DFT results

r²SCAN run on RuGe2 in No. 12 finished: DOS at E_F = 0.16 per eV per atom
r²SCAN run on NiZnSn in No. 129 finished: DOS at E_F = 0.49 per eV per atom
r²SCAN run on AuSn4Sb in No. 63 finished: DOS at E_F = 0.43 per eV per atom
r²SCAN run on Fe2Ni8Si in C2/m finished: DOS at E_F = 0.69 per eV per atom
r²SCAN run on MgRu2Si2 in No. 127 finished: DOS at E_F = 0.33 per eV per atom
r²SCAN run on NiIr in No. 12 finished: DOS at E_F = 1.09 per eV per atom
r²SCAN run on YIrGa2 in Cmcm finished: DOS at E_F = 0.60 per eV per atom
r²SCAN run on La2PdGa12 in No. 125 finished: DOS at E_F = 0.27 per eV per atom
r²SCAN run on Li3Au5 in No. 65 finished: DOS at E_F = 0.23 per eV per atom
r2SCAN+rVV10 run on HgSnSe in Cmme finished: DOS at E_F = 0.13 per eV per atom
r²SCAN run on Ag6ZnAl in No. 123 finished: DOS at E_F = 0.28 per eV per atom
r²SCAN run on Mg2Pd2Al in No. 71 finished: DOS at E_F = 0.37 per eV per atom
r²SCAN run on Cu3Ag2Al2 in No. 12 finished: DOS at E_F = 0.25 per eV per atom
r2SCAN+rVV10 run on Y2InAs in Cmcm finished: DOS at E_F = 0.54 per eV per atom
r²SCAN run on CaSi3 in I4/mmm finished: DOS at E_F = 0.28 per eV per atom
r2SCAN+rVV10 run on BaSrZnGa in No. 160 finished: DOS at E_F = 0.52 per eV per atom